Calculated properties

Task: estimate the PBEsol result for K4H4TeS3 (P1).
Answer: theoretical density 2.376 g/cc, mean nearest-neighbour (NN) spacing 1.929 Å, unit-cell edge length a 5.339 Å, lattice parameter b 7.393 Å, length of lattice vector c 7.558 Å and mean nearest-neighbour distance of Te 2.491 Å